Compound & Space group & Case & Method & ΔE$_{sub}$ [eV] \\
\hline
La2YLuO6 & P21/c & Hf substituting for Lu, 1 in 4 & SevenNet-l3i5 (machine-learned potential) & 0.70 \\